Computed values

When Zr3NbAg2 (P4/mmm) (on the lattice of Zr3NbPd2) is calculated with DFT-PBEsol, the c-axis resistivity–mean free path product is 15.93 10⁻¹⁶ Ω m².
We ran DFT (r2SCAN) on tetragonal ordered Rb₂Se₀.₅Te₀.₅ (No. 123) (at the lattice parameters of K₄SeTe) and found that its calculated Eg (direct) is 2.425 eV.
When HgCd2Zn3Te6 (P3m1) is calculated with PET-OMat-S (machine-learned potential), the bulk modulus B is 37 GPa.
When trigonal ordered TiMoS₂.₅Te₁.₅ (No. 156) (+0.75% uniaxial strain parallel to [1-100]) is calculated with rVV10, the N(E) within ~0.4 eV of EF is 0.508 states/eV per atom, the E_strained − E_unstrained is 0.255 meV per atom and the applied uniaxial stress (σ > 0 for tension) is 0.526 GPa.
We ran mBEEF on NaCa2PO (P4/mmm) and found that its average volume per atom is 19 Å3/atom.
When tetragonal ordered HgS₀.₈Te₀.₂ (No. 119) is calculated with DFT-PBEsol, the minimum optical phonon frequency ω_min at the Γ point (imaginary modes negative) is 12.66 cm⁻¹.
We ran DFT (r2SCAN) on rhombohedral LaTlSTe (No. 160) and found that its largest normal-mode wavenumber at the simulation cell's Brillouin-zone center is 212.9 cm⁻¹.
When rock-salt HfC (Fm-3m) (+3% biaxial strain in the (111) plane) is calculated with DFT (r2SCAN), the N(E) within ~0.2 eV of EF is 0.130 states/eV per atom, the E_strained − E_unstrained is 37.20 meV per atom and the mean in-plane stress (negative in compression) is 15.07 GPa.
We ran EAM (force field) on tetragonal Au₄Ag₃ (No. 139) and found that its average volume per atom is 17 Å3/atom.
When tetragonal MnFeGa (No. 107) is calculated with PET-OMat-S (machine-learned potential), the average volume per atom is 13 Å3/atom.
When trigonal VPtS₃Te (No. 156) is calculated with DFT (LDA) (remark: doubtful: it includes the strain energy of another functional's geometry), the formation energy is -0.6 eV per atom.
We ran hybrid DFT (HSE06) on orthorhombic Cu₂CdSiSe₄ (No. 31) (+2% uniaxial strain parallel to [100]) and found that its calculated band-gap energy is 1.5 eV.
We ran DFT (r2SCAN) on triclinic ordered In₁.₂₅Ga₀.₂₅Al₀.₅O₃ (No. 1) ((100)-plane biaxial strain: +2%) and found that its average volume per atom is 12 Å3/atom.
We ran hybrid DFT (HSE06) on cubic PdO₂ (No. 205) and found that its calculated band-gap energy is 0.0 eV.
We ran DFT (r2SCAN) on Tl3BiSe4 (I4/mmm) and found that its average volume per atom is 28 Å3/atom.
When rhombohedral YCoH₆ (No. 166) is calculated with DFT-PBEsol (remark: without LO-TO splitting), the ω_max(Γ) is 1988 cm⁻¹.
When WRu (Cmmm) (on the lattice of TaRu) is calculated with DFT (r2SCAN), the average nearest-neighbor distance is 2.652 Å and the average distance from the W site to its 14 nearest neighbors is 2.939 Å.
We ran DFT (r2SCAN) on triclinic CdAl₂SeTe₃ (No. 1) (+1.5% uniaxial strain parallel to [010]) and found that its E_strained − E_unstrained is 0.675 meV per atom and its applied uniaxial stress (σ > 0 for tension) is 0.464 GPa.
When trigonal ordered Ga₀.₂₅Al₀.₇₅As₀.₂₅Sb₀.₇₅ (No. 156) is calculated with DFT-PBEsol (remark: without LO-TO splitting), the ω_max(Γ) is 348 cm⁻¹.
When hexagonal BI₃ (No. 176) (external pressure of 8 GPa) is calculated with TM, the calculated Eg (direct) is 1.837 eV.
When tetragonal Ta₂TiAlN₂ (No. 129) is calculated with PET-MAD-S 1.6 (machine-learned potential) (remark: without LO-TO splitting), the ω_max(Γ) is 621 cm⁻¹.
We ran DFT (r2SCAN) on rhombohedral Hf₂PdN (No. 160) and found that its formation energy is -1.2 eV per atom.
We ran DFT (r2SCAN) on monoclinic Al₂Si₂O₇ (No. 12) and found that its effective mass of electrons is 0.42 m₀.
We ran DFT-PBEsol on tetragonal Y₂ZnGeN₄ (No. 82) and found that its average volume per atom is 14 Å3/atom.